Q: What does HSE06 on r2SCAN geometries give for a Zn atom (bonded to 5 O at 1.97 to 2.15 Å) in amorphous mixed oxide of indium, gallium and zinc in the atomic proportions 3:1:1 (quenched sample no. 2, free of defects) (remark: such values missed their lab check; a learned potential made the glass; the sign means little, as η is near 1)?
A: The ⁶⁷Zn quadrupolar coupling constant C_Q is 21.9 MHz.

Task: estimate the r2SCAN result for a Zn atom (bonded to 3 O; to 4 O without the defect; 3.08 Å from the defect) at interstitial H (charge +1; as a hydroxyl; nearest metals Ga at 2.5 Å, In at 2.7 Å, In at 2.7 Å, In at 2.8 Å and Zn at 3.1 Å) in low-density a-InGaZnO4 (ρ = 5.53 g/cm³) (remark: such values missed their lab check; a learned potential made the glass).
Answer: ⁶⁷Zn quadrupolar coupling constant C_Q 49.6 MHz and quadrupolar asymmetry parameter ηQ 0.81

Task: estimate the r2SCAN with semicore states result for a Zn atom (bonded to 4 O at 1.94 to 2.13 Å) in amorphous In-Zn mixed oxide with a molar In-to-Zn ratio of 1:2 (quenched sample no. 1, free of defects) (remark: such values missed their lab check; a learned potential made the glass).
Answer: ⁶⁷Zn quadrupolar coupling constant C_Q 23.3 MHz

Task: estimate the LAK on r2SCAN geometries result for a Zn atom (bonded to 4 O at 1.91 to 2.00 Å) in amorphous mixed oxide of indium, gallium and zinc in the atomic proportions 4:2:3 (quenched sample no. 2, free of defects) (remark: such values missed their lab check; a learned potential made the glass).
Answer: ⁶⁷Zn quadrupolar coupling constant C_Q 20.4 MHz

Q: What does HSE06 on r2SCAN geometries give for a Zn atom (bonded to 5 O; to 4 O without the defect; 3.27 Å from the defect) at an O vacancy (charge +2; the missing O was bonded to 2 Ga and 1 Zn; nearest metals Zn at 2.2 Å, Ga at 2.3 Å, Ga at 2.6 Å, Zn at 3.3 Å and Zn at 3.5 Å) in amorphous mixed oxide of indium, gallium and zinc in the atomic proportions 1:2:1 (remark: such values missed their lab check; a learned potential made the glass)?
A: The ⁶⁷Zn quadrupolar coupling constant C_Q is 18.1 MHz.

Q: What does r2SCAN give for a Zn atom (bonded to 3 O; to 4 O without the defect; 2.38 Å from the defect) at an O vacancy holding two H (charge +2; as one H on metal and a hydroxyl; the missing O was bonded to 1 In and 3 Zn; nearest metals Zn at 1.9 Å, Zn at 2.0 Å, Zn at 2.4 Å, In at 2.6 Å and Ga at 3.1 Å) in amorphous In-Ga-Zn oxide (In:Ga:Zn = 1:1:4) (remark: such values missed their lab check; a learned potential made the glass)?
A: The ⁶⁷Zn quadrupolar coupling constant C_Q is 46.9 MHz and the quadrupolar asymmetry parameter ηQ is 0.35.

Q: What does r2SCAN with semicore states give for a Zn atom (bonded to 4 O at 1.87 to 2.07 Å) in amorphous mixed oxide of indium, gallium and zinc in the atomic proportions 3:1:2 (quenched sample no. 1, free of defects) (remark: such values missed their lab check; a learned potential made the glass)?
A: The ⁶⁷Zn quadrupolar coupling constant C_Q is -30.7 MHz.

Task: estimate the LAK on r2SCAN geometries result for a Zn atom (bonded to 4 O; 3.47 Å from the defect) at interstitial H (charge -1; as H on metal; nearest metals Zn at 1.6 Å, Zn at 1.9 Å, In at 2.7 Å, Zn at 2.9 Å and Zn at 2.9 Å) in amorphous In-Zn oxide (In:Zn = 1:3) (remark: such values missed their lab check; a learned potential made the glass; usually not the lowest form at this charge; includes a lasting rearrangement of the glass).
Answer: ⁶⁷Zn quadrupolar coupling constant C_Q 23.1 MHz

Task: estimate the LAK on r2SCAN geometries result for a Zn atom (bonded to 4 O; 2.75 Å from the defect) at interstitial H (charge +1; as a hydroxyl; nearest metals Zn at 2.3 Å, Zn at 2.5 Å, In at 2.7 Å, Zn at 2.7 Å and In at 2.9 Å) in amorphous In-Zn oxide (In:Zn = 1:1) (remark: such values missed their lab check; a learned potential made the glass; includes a lasting rearrangement of the glass).
Answer: ⁶⁷Zn quadrupolar coupling constant C_Q -22.1 MHz

Q: What does LAK on r2SCAN geometries give for a Zn atom (bonded to 3 O at 1.87 to 1.96 Å) in amorphous mixed oxide of indium, gallium and zinc in the atomic proportions 1:3:6 (quenched sample no. 2, free of defects) (remark: such values missed their lab check; a learned potential made the glass)?
A: The ⁶⁷Zn quadrupolar coupling constant C_Q is 50.7 MHz.

Q: What does HSE06 on r2SCAN geometries give for a Zn atom (bonded to 4 O; 3.30 Å from the defect) at interstitial H (charge +1; as a hydroxyl; nearest metals Ga at 2.4 Å, In at 2.7 Å, In at 2.7 Å, Ga at 3.0 Å and Zn at 3.3 Å) in amorphous mixed oxide of indium, gallium and zinc in the atomic proportions 1:3:2 (remark: such values missed their lab check; a learned potential made the glass)?
A: The ⁶⁷Zn quadrupolar coupling constant C_Q is 17.8 MHz.

Task: estimate the r2SCAN result for a Zn atom (bonded to 4 O at 1.93 to 1.99 Å) in amorphous mixed oxide of indium, gallium and zinc in the atomic proportions 5:1:6 (quenched sample no. 3, free of defects) (remark: such values missed their lab check; a learned potential made the glass).
Answer: ⁶⁷Zn quadrupolar coupling constant C_Q 21.9 MHz and quadrupolar asymmetry parameter ηQ 0.62